Simulation summary

underdense amorphous InGaZnO<sub>4</sub> of density 4.75 g/cm³, O atom (neighbours Zn at 1.98 Å (which has 4 O), In at 2.05 Å (5 O), In at 2.05 Å (2 O); 3.23 Å from the defect) at an O vacancy holding one H (charge 0; as H on metal; the missing O was bonded to 2 In and 1 Ga; nearest metals Ga at 1.8 Å, In at 2.0 Å, In at 3.0 Å, Zn at 3.1 Å and In at 3.8 Å) / HSE06 on r2SCAN geometries (remark: a learned potential made the glass; this form is never the stable one in HSE06) / net s spin on the atom (in its PAW sphere): 0.007 electrons / net p spin on the atom (in its PAW sphere): 0.101 electrons